Computed values

crystal & symmetry & case & functional & remark & result \\
\hline
InNTi$_2$ MAX phase & - & - & r2SCAN & - & density of states within about 0.4 eV of the Fermi level 0.509 states/eV per atom \\
Cu$_2$Pt$_3$Ti & P2/m & - & r2SCAN+SOC & - & density of states within about 0.4 eV of the Fermi level 0.397 states/eV per atom \\
CuGe$_2$Mg$_2$Ni & Ibam & (010) facet, 12.3-Å-thick slab & PBEsol & - & density of states within about 0.2 eV of the Fermi level 0.541 states/eV per atom \\
AsBaHMg & P3m1 & (11$\bar{2}$0) facet, 6.8-Å-thick slab & HSE06 & - & ionization potential 4.4 eV \\
S$_3$Se$_4$TeZn$_8$ & R3m & - & HSE06 & - & energy of mixing from Zn2SeTe and Zn2SeS in the R3m structure 13.51 meV/atom \\
CdHg$_2$Se$_5$Zn$_2$ & I$\bar{4}$m2 & (100) facet, 6.3-Å-thick slab & PBEsol & - & electron affinity 4.3 eV \\
La2Ag2Al3 & C2/m & Ni substituting for Al (5-fold site), 1 in 12 & LDA & doubtful: it includes the strain energy of another functional's geometry & substitution energy 0.5 eV \\
Br$_2$Li$_4$NNa & R$\bar{3}$m & (11$\bar{2}$0) facet, 7.6-Å-thick slab & HSE06 & - & calculated smallest direct gap 2.180 eV \\